Calculated properties

1. TiN (100), bare, reaction AlH3(NMe3) → AlH2(NMe3)* + H* (AlH3(NMe3) = trihydrido(trimethylamine)aluminium), 1.16 nm² periodic slab model: r2SCAN+rVV10 (remark: its electronic state is in doubt) Bader charge of the reacting Ti atom at the transition state 1.81 e, Bader charge of the reacting Al atom at the transition state 2.39 e, Bader charge of the reacting H atom at the transition state -0.57 e